r²SCAN run on ScTi₄Rh₅ in P4/mmm finished: average interband ε₂ between 800 and 2500 nm = 29
r2SCAN+U run on ScWO₄ in Cmmm finished: shear modulus μ = 102 GPa, Young's modulus of elasticity = 264 GPa, Poisson's ratio σ = 0.30, crystallographic density Dx = 6.93 g cm⁻³, modulus of hydrostatic compression = 213 GPa, universal elastic anisotropy index = 1.6
r²SCAN run on Ba₂MgAl₃Sn₄ in P4̄m2 finished: mean Ba Bader volume = 28.9 Å^3, mean Mg Bader volume = 8.8 Å^3, mean Al Bader volume = 17.6 Å^3, mean Sn Bader volume = 40.0 Å^3
r²SCAN run on Au8Sn2Bi in C2/m finished: Drude plasma energy ħΩ_p = 5.04 eV, RMS Fermi velocity = 7.20 ×10⁵ m/s, product of resistivity and mean free path = 15.2 ×10⁻¹⁶ Ω m², ωp,min = 4.35 eV, largest principal plasma frequency = 5.60 eV, ρλ product along the best axis = 12.8 ×10⁻¹⁶ Ω m²
r²SCAN run on CrRh₄Pt₄ in I4/mmm finished: magnetisation μ0M = 0.039 T, spin polarization at EF = 17 %
r2SCAN+rVV10 run on C₃H₈NNaO₆S in P2₁/c finished: C 2p electron count per atom (filled states) = 2.6, centroid of the occupied C 2p PDOS (E_VBM = 0) = -5.23 eV, O 2p electron count per atom (filled states) = 4.9, centroid of the occupied O 2p PDOS (E_VBM = 0) = -2.83 eV, N 2p electron count per atom (filled states) = 4.0, centroid of the occupied N 2p PDOS (E_VBM = 0) = -6.79 eV
r2SCAN+rVV10 run on CsCeCdS₃ in Cmcm finished: average QTAIM charge of Cs = 0.83 e, average QTAIM charge of Ce = 1.87 e, average QTAIM charge of Cd = 0.78 e, average QTAIM charge of S = -1.16 e
r²SCAN run on lithium zinc nitride in F4̄3m finished: shear modulus μ = 95.2 GPa, Young's modulus of elasticity = 229 GPa, Poisson's ratio σ = 0.20, crystallographic density Dx = 4.98 g cm⁻³, modulus of hydrostatic compression = 129 GPa, universal elastic anisotropy index = 0.29; vs experiment: density = 4.61 g/cm³ (antifluorite type)
r²SCAN run on YFeB₂ in Pnma finished: shear modulus μ = 113 GPa, Young's modulus of elasticity = 265 GPa, Poisson's ratio σ = 0.17, crystallographic density Dx = 5.84 g cm⁻³, modulus of hydrostatic compression = 133 GPa, universal elastic anisotropy index = 0.20
r2SCAN+rVV10 run on C₁₀H₁₈O₇ in P2₁ finished: mean C Bader volume = 6.9 Å^3, mean H Bader volume = 5.6 Å^3, mean O Bader volume = 14.9 Å^3
r2SCAN+rVV10 run on Y₆SbAs₃Se₂ in C2/m finished: EFG tensor eigenvalue Vzz for Sb = 1.71 ×10²¹ V/m², electric field gradient asymmetry η at the antimony nucleus = 0.22, absolute value of eQV_zz/h at the antimony nucleus = 22.4 MHz, highest-frequency Sb NQR line = 6.67 MHz, EFG tensor eigenvalue Vzz for Se = -1.23 ×10²¹ V/m², electric field gradient asymmetry η at the selenium nucleus = 0.31
r2SCAN+rVV10 run on Ca₂LaAgSe₄ in P2/m finished: compression modulus = 57 GPa
r2SCAN+rVV10 run on GdAgSe₂ in I4₁md finished: electron DOS effective mass = 0.61 mₑ, effective density of states at the conduction band edge at room temperature = 1.2e+19 cm⁻³, energy difference from the first conduction band to the next with the same spin = 0.02 eV, mh* = 0.45 mₑ, hole density-of-states effective mass = 1.6 mₑ, valence band effective density of states Nv at room temperature = 5.2e+19 cm⁻³
r²SCAN run on BaCu4Se4 in I4/m finished: mean atomic volume = 22 Å3/atom
r²SCAN run on Ta2V3Mo3 in Immm finished: lightness in the CIE L*a*b* color space = 82, a* = 0.00, CIELAB b* = 3, chroma (C*ab) = 3
r²SCAN run on MgRuBi in I4/mmm finished: calculated energy band gap = 0.0 eV